Ir3Ni4(103) (space group No. 139), terminated by Ni over Ni and Ir / r2SCAN meta-GGA / local magnetic moment of the topmost Ni atoms: 0.94 Bohr magnetons / local magnetic moment of the topmost Ir atoms: 0.50 Bohr magnetons
Al2SiO4F2 (space group Pnma), (100) surface, ending in half a plane of O2F4 over 2 Al, from the bulk band edges / r2SCAN meta-GGA / CBM depth below vacuum: 3.48 eV
ordered CoSe0.5S1.5 (space group No. 164) / r²SCAN+rVV10 / area-normalized exfoliation energy: 40.6 meV/Å² / exfoliation energy: 130 meV atom⁻¹ / exfoliation energy of the unrelaxed monolayer: 51.9 meV/Å² / density of states D(E_F) of the free-standing layer: 0.65 per eV per atom / work function of the layer: 6.05 eV
bulk 2H-tungsten diselenide (space group No. 194), N hopping between interstitial positions, 1- charge state / HSE06 hybrid DFT / energy barrier for migration within the (0 0 1) plane: 2.61 eV